Computed values

* Mo [Im-3m], cleavage through a sheet of W on Mo sites in the (100) plane, W areal density 2.52 nm⁻², i.e. 1 per 4 in-plane primitive cells, uncharged cell, interlayer spacing 1.58 Å at the cut: PBEsol on rescaled r²SCAN geometries (remark: the same calculation in r2SCAN missed its lab check; may be of another magnetic state) change in relaxed work of separation per W atom (bulk-to-surface segregation energy, negative if embrittling) 0.40 eV, relative change in relaxed work of separation with respect to the pure crystal 2.3 %